Simulation summary

vanadium aluminium carbide (space group P63/mmc), N bound to the C vacancy, C vacancy creation plus N insertion beside 6 V, chemical potentials set by N2 gas and pure carbon
functional: r2SCAN+rVV10 on rescaled r2SCAN geometries
remark: not checked against measurements
solution energy E_sol excluding zero-point energy: -1.37 eV
solution energy E_sol with r²SCAN ZPE: -1.34 eV

the first transition state in the aqueous cleavage of the Al-N bond of AlCl2(H2O)-NHAl(OH)2(H2O) (a cluster model of AlN) by HF2⁻, 3 further explicit waters, etchant at 1 mol/L, a path on which the metal first binds the new group; at this point: Al-F forms
functional: ωB97M-V/SMD//B3LYP-D4
Al-N WBO (bond to leaving group): 0.50
IAO partial charge of the central Al: 1.20 e
IAO charge on the leaving N: -1.04 e
Wiberg bond order of the Al–F bond being formed: 0.13